MnAlGe, slab model of the (001) surface, about 12 Å thick, with magnesium in place of the outermost aluminum; PBEsol; density of states within about 0.2 eV of the Fermi energy: 0.395 states/eV per atom; spin polarisation of the electronic states near the Fermi level: 14.50 %; max. atomic spin moment m_s: 1.886 Bohr magnetons
Mo3Al (Immm); LDA; density of states within about 0.2 eV of the Fermi energy: 0.777 states/eV per atom; mean magnitude of the group velocity on the Fermi surface: 3.662 10⁵ m/s
TaS2 (R-3m), two-dimensional (2D) nanosheet, 2-layer slab; LDA; density of states within about 0.2 eV of the Fermi energy: 0.540 states/eV per atom
LaPd2Sb2 (P4/nmm), (100) surface plane, 7.0 Å thick film; r²SCAN; density of states within about 0.2 eV of the Fermi energy: 0.484 states/eV per atom
Fe4Co (C2/m), (100) surface plane, 10.5 Å thick film; WC (remark: doubtful); density of states within about 0.2 eV of the Fermi energy: 1.879 states/eV per atom
B2 MnPd (Pm-3m), (110) surface, 13.0 Å film; r²SCAN (remark: not the ground state); density of states within about 0.2 eV of the Fermi energy: 0.440 states/eV per atom; spin polarisation of the electronic states near the Fermi level: -30.44 %; max. atomic spin moment m_s: 4.251 Bohr magnetons
ZrTi3N4 (C2/m); PBEsol; density of states within about 0.2 eV of the Fermi energy: 0.400 states/eV per atom
W2MoN3 (P-6m2), (11-20) surface plane, 4.3 Å thick film; PBE; density of states within about 0.2 eV of the Fermi energy: 0.627 states/eV per atom
Ti2GeSi3 (C2), (100) surface, 6.3 Å film; LDA; density of states within about 0.2 eV of the Fermi energy: 0.662 states/eV per atom
LiRh2As (Fm-3m), (110) surface plane, 8.3 Å thick film; BLYP; density of states within about 0.2 eV of the Fermi energy: 0.617 states/eV per atom
Ta3MoCo2 (Fmm2); r²SCAN; density of states within about 0.2 eV of the Fermi energy: 0.819 states/eV per atom
FeMoSi2 (P2_1); PBE; density of states within about 0.2 eV of the Fermi energy: 0.758 states/eV per atom; spin polarisation of the electronic states near the Fermi level: 0.58 %; max. atomic spin moment m_s: 0.657 Bohr magnetons
B2 AlRu (Pm-3m), (110) surface, 10.6 Å film; RPBE; density of states within about 0.2 eV of the Fermi energy: 0.965 states/eV per atom
Hf4C3N (R-3m); PBE; density of states within about 0.2 eV of the Fermi energy: 0.149 states/eV per atom
SiO2, slab model of the (110) surface, about 12 Å thick, with selenium in place of the outermost oxygen; PBEsol (remark: doubtful); density of states within about 0.2 eV of the Fermi energy: 0.091 states/eV per atom
NbSe2 (P63/mmc), sheet, 2 layers; RPBE; density of states within about 0.2 eV of the Fermi energy: 0.875 states/eV per atom
fcc Zr; LDA; density of states within about 0.2 eV of the Fermi energy: 1.524 states/eV per atom; mean magnitude of the group velocity on the Fermi surface: 4.811 10⁵ m/s
CuZr2 (I4/mmm), (001) surface, 16.6 Å film; r²SCAN; density of states within about 0.2 eV of the Fermi energy: 1.268 states/eV per atom
PtNiSi2 (Pmn2_1), (100) surface plane, 5.2 Å thick film; PBE; density of states within about 0.2 eV of the Fermi energy: 0.435 states/eV per atom
Mg2ZnSi2 (P2/c); PBEsol; density of states within about 0.2 eV of the Fermi energy: 0.258 states/eV per atom
TiRu2Al (P4/mmm); PBE; density of states within about 0.2 eV of the Fermi energy: 0.625 states/eV per atom; mean magnitude of the group velocity on the Fermi surface: 3.863 10⁵ m/s
MnFeSe2 (P-3m1); PBE (remark: doubtful); density of states within about 0.2 eV of the Fermi energy: 0.419 states/eV per atom; spin polarisation of the electronic states near the Fermi level: 33.67 %
MoCo3 (Pm-3m), (111) surface plane, 4.1 Å thick film; r²SCAN (remark: doubtful); density of states within about 0.2 eV of the Fermi energy: 0.886 states/eV per atom; spin polarisation of the electronic states near the Fermi level: -35.69 %; max. atomic spin moment m_s: 1.234 Bohr magnetons
MnZn (Pm-3m), (110) surface plane, 4.2 Å thick film; WC (remark: not the ground state); density of states within about 0.2 eV of the Fermi energy: 1.464 states/eV per atom; spin polarisation of the electronic states near the Fermi level: -64.18 %; max. atomic spin moment m_s: 3.421 Bohr magnetons
TaNbC2 (P4/mmm), (110) surface plane, 8.9 Å thick film; PBEsol (remark: doubtful); density of states within about 0.2 eV of the Fermi energy: 0.422 states/eV per atom
Cu3Al (Pmmn), (100) surface plane, 6.4 Å thick film; PBE; density of states within about 0.2 eV of the Fermi energy: 0.437 states/eV per atom
NiW (P4/mmm), (110) surface plane, 11.2 Å thick film; PBEsol (remark: doubtful); density of states within about 0.2 eV of the Fermi energy: 0.915 states/eV per atom
K (Im-3m), (111) surface plane, 16.6 Å thick film; PBE (remark: doubtful); density of states within about 0.2 eV of the Fermi energy: 0.857 states/eV per atom
CoSi2, slab model of the (110) surface, with a thickness of about 9 Å; PBEsol; density of states within about 0.2 eV of the Fermi energy: 0.536 states/eV per atom
TiSnSe4 (P2/m); vdW-DF2; density of states within about 0.2 eV of the Fermi energy: 0.344 states/eV per atom
CrB-type ZrNi; PBE; density of states within about 0.2 eV of the Fermi energy: 0.718 states/eV per atom; mean magnitude of the group velocity on the Fermi surface: 3.029 10⁵ m/s
KTiSe2 (R3m); PBE; density of states within about 0.2 eV of the Fermi energy: 0.436 states/eV per atom; mean magnitude of the group velocity on the Fermi surface: 2.020 10⁵ m/s; spin polarisation of the electronic states near the Fermi level: 49.66 %; max. atomic spin moment m_s: 0.805 Bohr magnetons